Compound  Symmetry  System  Method  Remark  Result
Cu-Al compound Cu2Al3  P-3m1  free-standing [10-10] NW (diameter 0.48 nm), Al5Cu4 per period, 9 atoms in total  DFT-r2SCAN  not checked against measurements; partly reconstructed from the ideal cut  excess energy over the bulk crystal (0 K, surplus atoms referred to Cu metal) 1.143 eV/atom; excess energy per nominal surface area (0 K, surplus atoms referred to Cu metal) 1.53 J/m²
Nb  Im-3m  free-standing 3.99 nm thick (110) film, 17 atomic layers  PBEsol on rescaled r²SCAN geometries  not checked against measurements  excess energy over the bulk crystal (0 K) 0.129 eV/atom; excess energy per nominal surface area (0 K) 2.30 J/m²
Al3Zr  I4/mmm  free-standing 1.27 nm thick (110) film, D023 structure, 9 atomic layers, both faces Al-terminated  RPBE on rescaled r²SCAN geometries  not checked against measurements  excess energy over the bulk crystal (0 K, surplus atoms referred to Al metal) 0.187 eV/atom; excess energy per nominal surface area (0 K, surplus atoms referred to Al metal) 1.08 J/m²
Pt-Al compound PtAl2  Fm-3m  freestanding 0.63-nm-thick (110)-oriented thin film, 3-layer slab  PBEsol on rescaled r²SCAN geometries  not checked against measurements  excess energy over the bulk crystal (0 K) 0.528 eV/atom; excess energy per nominal surface area (0 K) 1.55 J/m²
Ni  Fm-3m  free-standing [111] NW (diameter 0.47 nm), 10 atoms in one repeat length  DFT-PBEsol  not checked against measurements  excess energy over the bulk crystal (0 K) 1.585 eV/atom; excess energy per nominal surface area (0 K) 2.87 J/m²
iridium silicide (IrSi)  Pnma  freestanding 1.26-nm-thick (001)-oriented thin film, 16-atomic-layer slab, Si-terminated on both sides, unrelaxed spacing of 0.89 Å to the subsurface Ir layer  RPBE on rescaled r²SCAN geometries  not checked against measurements  excess energy over the bulk crystal (0 K) 0.285 eV/atom; excess energy per nominal surface area (0 K) 1.98 J/m²
Nb-Al compound Nb3Al  Pm-3n  freestanding 0.49-nm-thick (111)-oriented thin film, 7-layer slab, Al-terminated on both sides  PBEsol on rescaled r²SCAN geometries  not checked against measurements  excess energy over the bulk crystal (0 K, surplus atoms referred to Al metal) 0.969 eV/atom; excess energy per nominal surface area (0 K, surplus atoms referred to Al metal) 2.19 J/m²
Os-Al compound OsAl  Pm-3m  free-standing [100] NW (diameter 1.47 nm), Al19Os19 per period, 38 atoms in total  DFT-r2SCAN  not checked against measurements; magnetic here, unlike the bulk, perhaps spuriously  excess energy over the bulk crystal (0 K) 0.654 eV/atom; excess energy per nominal surface area (0 K) 2.87 J/m²